Simulation summary

With r2SCAN, we obtain for P substituting for Ru in amorphous Ru₇₂B₂₈ (average over sites) (remark: this method missed its lab check; a learned potential made the glass; some hops differ from the host atom's; some hops end in hardly any well; only 2 sites gave a value; sites were chosen for an easy hop of the host's atom) an activation energy of the vacancy hop relative to Ru's own (barrier difference less binding) of 0.11 eV.

With r2SCAN, we obtain for Li substituting for Ru in amorphous Ru₅₀Zr₅₀ (average over sites) (remark: this method missed its lab check; a learned potential made the glass; some hops end in hardly any well; sites were chosen for an easy hop of the host's atom) an activation energy of the vacancy hop relative to Ru's own (barrier difference less binding) of -0.33 eV.

With RPBE on r2SCAN geometries, we obtain for P substituting for Ru in amorphous Ru₈₀P₂₀ (average over sites) (remark: the same calculation in r2SCAN missed its lab check; a learned potential made the glass; some hops differ from the host atom's; sites were chosen for an easy hop of the host's atom) an activation energy of the vacancy hop relative to Ru's own (barrier difference less binding) of -0.25 eV.